{"compound": "K on Zr's site in amorphous Zr41Si11N48", "system": "mean over sites", "method": "RPBE on r2SCAN geometries", "remark": "not checked against measurements; a learned potential made the glass; only 2 sites gave a value; sites were chosen for an easy hop of the host's atom", "solute–vacancy binding energy for an adjacent Zr vacancy (positive = attraction) [eV]": 0.00, "vacancy-mediated migration barrier into an adjacent Zr vacancy [eV]": 0.59, "ΔQ relative to Zr self-diffusion (ΔEm − Eb, vacancy mechanism, Eb > 0 for attraction) [eV]": -1.56}
{"compound": "Sn on Zr's site in amorphous Cu50Zr50", "system": "mean over sites", "method": "PBEsol on r2SCAN geometries", "remark": "not checked against measurements; a learned potential made the glass; only 1 site gave a value; sites were chosen for an easy hop of the host's atom", "solute–vacancy binding energy for an adjacent Zr vacancy (positive = attraction) [eV]": -0.03, "vacancy-mediated migration barrier into an adjacent Zr vacancy [eV]": 0.48}